First-principles data

| Compound | Symmetry | Functional | Result |
|---|---|---|---|
| VCrIn₂O₆ | R3 | r2SCAN+U | shear modulus 65.8 GPa; Young's modulus 177 GPa; Poisson ratio 0.35; density 6.37 g/cm³; hydrostatic bulk modulus 190 GPa; universal anisotropy index 0.64 |
| C₁₃H₁₆N₂O₅ | P-1 | r2SCAN+rVV10 | distance to the next valence band 0.05 eV |
| ScY₃ | Imm2 | DFT-r2SCAN | interband ε2 (3 eV) 9.7; interband ε2 (5 eV) 3.9 |
| BeRbSbTe₃ | P2₁/m | r2SCAN+rVV10 | mean Bader charge (Rb) 0.79 e; mean Bader charge (Be) 1.53 e; mean Bader charge (Sb) 0.72 e; mean Bader charge (Te) -1.01 e |